orthorhombic InMgCa₃ (Cmcm, orthorhombic)
functional: r2SCAN
CIELAB lightness L*: 79
a* value: 4
b*: 8
C*_ab: 8

tetragonal Al₃GaBa (I4mm, tetragonal)
functional: r2SCAN
CIELAB lightness L*: 82
a* value: -2
b*: -2
C*_ab: 2